First-principles data

Crystal  Symmetry  Method  Volume [Å³ per atom]
BiSr2Sb2  Immm  MACE-MPA-0 (machine-learned potential)  34
Al4PAs2Sb  P-42m  PET-OMat-S (machine-learned potential)  24